Task: estimate the PBEsol result for tetragonal LiBaN (space group P4_2/mmc).
Answer: bulk modulus 48 GPa

Task: estimate the PBEsol result for hexagonal TaTi2N3 (space group P6_3mc).
Answer: bulk modulus 226 GPa